Calculated properties

With GW (G0W0 from r2SCAN), we obtain for Cd1 La2 O6 Pt1 (R-3) a theoretical bandgap of 3.45 eV.
With DD-RSH-CAM, we obtain for Br2 Li5 N1 (Immm) ((001) in-plane biaxial strain of +3%) a theoretical bandgap of 4.24 eV.
With LDA, we obtain for Ag1 Au1 O2 Sn1 (C2/c) a theoretical bandgap of 0.61 eV.
With HSE06, we obtain for As2 Cd1 Na4 (R-3m) ((0001) in-plane biaxial strain of -1.2%) a theoretical bandgap of 1.03 eV.
Calculations on Cu2 Ge1 Mg1 Se4 (I-42m) with N12 yield a theoretical bandgap of 0.31 eV.
Calculations on Ba1 Cu5 Mg1 P2 (P4/mmm) with HSE06 yield a theoretical bandgap of 0.00 eV.
Calculations on HfNbV2N4 (P4/mmm) with HLE17 yield a theoretical bandgap of 0.00 eV.
Calculations on F6 Os1 Sr1 (R-3m) with r2SCANh (remark: doubtful) yield a theoretical bandgap of 1.68 eV.
Calculations on Hg1 Se1 Te4 Zn4 (Cm) (4.5 GPa) with r2SCAN yield a theoretical bandgap of 1.16 eV.
Calculations on C6H8O4 (P1) (4 GPa) with rev-vdW-DF2 yield a theoretical bandgap of 2.99 eV.
With PBEsol, we obtain for Cu2 Pt1 Sc2 (I4/mmm) (-2.4% strain along the [110] axis, no transverse cell relaxation) a theoretical bandgap of 0.00 eV.
With r2SCAN, we obtain for Ag2 Co1 O2 Se2 Sr2 (I4/mmm) a theoretical bandgap of 0.00 eV.